Calculated properties

tetragonal Ag₁₅Nb₂V₃S₂₀ (P-42m) was studied in r2SCAN+rVV10, where its ab-plane hole mass equals 0.66 m0 and its effective mass of holes in the c direction equals 8.5 m0.
Within r2SCAN meta-GGA, triclinic AgMg₂Nb₂O₈ (P-1) is found to have a formation energy of -2.49 eV per atom.
monoclinic Hf₄Ni₂Al₅ (P2/m) was studied in r2SCAN meta-GGA, where its average Bader charge of Hf equals 1.25 e, its average Bader charge of Ni equals -1.82 e and its average Bader charge of Al equals -0.28 e.
Within r2SCAN meta-GGA, cubic HfFePtAl (F-43m) is found to have a shortest Fe–Al distance of 2.71 Å, a shortest Hf–Fe distance of 2.71 Å and a shortest Hf–Pt distance of 2.71 Å.
monoclinic Li₃PaBr₂Cl₆ (C2/m) was studied in HSE06 hybrid DFT, where its computed band gap Eg equals 2.61 eV.
Within r2SCAN+rVV10, C13H13F3N2O4S (P-1) is found to have a shortest C–H distance of 1.08 Å, a shortest C–O distance of 1.22 Å, a shortest C–F distance of 1.34 Å, a shortest C–N distance of 1.35 Å, a first-neighbor distance r(C–C) of 1.37 Å and a shortest O–S distance of 1.45 Å.
Within r2SCAN+rVV10, Zr(HPO3)2 (P-3) is found to have a number of electrons in occupied 2p states per O atom of 5.0 and an occupied O 2p band centre relative to the VBM of -2.61 eV.
Within r2SCAN meta-GGA, YPd2Sn2 (I4/mmm) is found to have a mean atomic volume of 21.9 Å³/atom.
Within r2SCAN meta-GGA, orthorhombic Mn₂FePt₅ (Cmmm) is found to have an average Bader volume of Mn of 9.8 Å^3, an average Bader volume of Fe of 10.2 Å^3 and an average Bader volume of Pt of 17.6 Å^3.
Within r2SCAN+rVV10, C4H4CoN2O10V4 (P21/m) is found to have a computed band gap Eg of 0.43 eV.
rhombohedral Sr₄Zn₂Ga (R-3m) was studied in r2SCAN meta-GGA, where its mean atomic volume equals 33.7 Å³/atom.
tetragonal Ti₅Si₂Te (I4/mcm) was studied in r2SCAN meta-GGA, where its unscreened Drude plasma energy equals 2.59 eV, its minimum principal-axis bare plasma energy ħω_p,min equals 2.42 eV, its energy of the lowest-lying plasmon equals 18.77 eV, its total solar absorptance of an opaque surface equals 47 %, its daylight transmittance of a 10 nm film equals 27 % and its bandwidth of hyperbolic dispersion equals 0.00 eV.
tetragonal YRuAl₅ (P4/mmm) was studied in r2SCAN meta-GGA, where its average Bader charge of Y equals 1.36 e, its average Bader charge of Ru equals -4.64 e and its average Bader charge of Al equals 0.66 e.
Within r2SCAN+rVV10, CaCuBi (P63/mmc) is found to have a reflectance at a wavelength of 450 nm of 54 %, a reflectance at a wavelength of 550 nm of 59 %, a reflectance at a wavelength of 633 nm of 55 % and a reflectance at a wavelength of 650 nm of 55 %.
monoclinic CaAu₈Al₂ (C2/m) was studied in r2SCAN meta-GGA, where its CIELAB lightness equals 86, its CIELAB a* equals -1, its b* coordinate in CIELAB colour space equals 4 and its chroma (C*ab) equals 4.
Within r2SCAN+rVV10, monoclinic PuSnBr₅ (P2₁/m) is found to have a local magnetic moment on Pu of 4.79 μ_B.
monoclinic potassium pyruvate (P2₁/c) was studied in r2SCAN+rVV10, where its conduction-band mass along the layers equals 2.8 m0, its density-of-states mass of conduction electrons equals 4.9 m0, its effective density of states for electrons at room temperature equals 2.7e+20 per cm³, its energy separation to the next conduction band equals 0.00 eV, its hole effective mass mp* equals 15 m0 and its in-plane hole effective mass m*h,∥ equals 13 m0.
La2Ir3Sn (R-3m) was studied in r2SCAN meta-GGA, where its mean atomic volume equals 20.5 Å³/atom.
monoclinic C₇H₅N₄Tl (C2/c) was studied in r2SCAN+rVV10, where its mean atomic volume equals 11.2 Å³/atom.
tetragonal Mg₂Zr₂NiPtZn₂ (P-4m2) was studied in r2SCAN meta-GGA, where its mean atomic volume equals 16.6 Å³/atom.
MgNiRh2 (I-4m2) was studied in r2SCAN meta-GGA, where its volume-normalized absorption cross section of a small nanosphere in water (400–700 nm) equals 11 μm²/μm³ and its volume-normalized absorption cross section of a small nanosphere in water (700–1350 nm) equals 3.2 μm²/μm³.
CaAgF3 (Pnma) was studied in HSE06 hybrid DFT, where its computed smallest valence-to-conduction band separation at the same k-point equals 4.32 eV and its bandgap calculated with spin–orbit coupling (SOC) equals 4.14 eV.
Measurements on Cu0.5Ni0.5 (alloy, Fm-3m) find a Young's modulus of 200 GPa (film, homogeneous annealed foil, (111) texture, in-plane, microtensile test). Within r2SCAN meta-GGA, tetragonal NiCu (P4/nmm) is found to have a G of 77.9 GPa, a modulus of elasticity of 205 GPa, a Poisson's ratio (μ) of 0.32, a mass density of 9.26 g/cm^3, a bulk modulus B of 189 GPa and a universal anisotropic index of 1.1.
tetragonal FeAu₃ (P4/mmm) was studied in r2SCAN meta-GGA, where its CIELAB lightness equals 86, its CIELAB a* equals -2, its b* coordinate in CIELAB colour space equals 15 and its chroma (C*ab) equals 16.
orthorhombic C₈H₇ClO (P2₁2₁2₁) was studied in r2SCAN+rVV10, where its density-of-states mass of conduction electrons equals 3.2 m0, its effective density of states for electrons at room temperature equals 1.4e+20 per cm³, its energy separation to the next conduction band equals 0.00 eV, its hole effective mass mp* equals 5.5 m0, its effective hole mass for density of states calculations equals 5.9 m0 and its hole effective density of states (Nv) at room temperature equals 3.6e+20 per cm³.
orthorhombic TbNiAl₂ (Cmcm) was studied in r2SCAN meta-GGA, where its incompressibility equals 97 GPa.
Within r2SCAN meta-GGA, PtAg4Au (C2/m) is found to have an elastic stiffness constant C46 of -0.2 GPa.
Within r2SCAN meta-GGA, orthorhombic Y₃RhPd₂InSn₂ (Amm2) is found to have a DOS at EF with SOC of 0.48 per eV per atom.
Within r2SCAN meta-GGA, CaNi4SbAs2 (P4/mmm) is found to have a formation energy of -0.46 eV per atom.
Within r2SCAN+U, monoclinic CeB₄O₆(OH)₂Cl (Cc) is found to have a Pugh's ratio B/G of 1.72, a speed of sound (longitudinal) of 6.59 km s⁻¹, a vt of 3.77 km s⁻¹, a Debye velocity of 4.19 km s⁻¹, a Debye temp. of 565 K and a glass limit of κ_lat of 1.6 W/m-K.
hexagonal Nb₆NiSn₂ (P-62m) was studied in r2SCAN meta-GGA, where its formation energy equals -0.13 eV per atom.
monoclinic AgZn₄Al (C2/c) was studied in r2SCAN meta-GGA, where its average Bader charge of Ag equals -0.71 e, its average Bader charge of Zn equals -0.07 e and its average Bader charge of Al equals 0.98 e.